Simulation summary

When the recoil ejection of Cl from the surface of slab of Si(100)-(2×1) with each dimer atom capped by one H and 6.8 caps per nm² subsequently exchanged for Cl (1.18 nm² slab at 0 K, outermost Cl launched along the outward normal, 1 bond to substrate Si) is calculated with RPBE on r2SCAN geometries (remark: the same calculation in r2SCAN missed its lab check on differences between elements' cohesive energies), the vertical dissociation energy for removing a neutral chlorine atom at fixed geometry is 3.78 eV.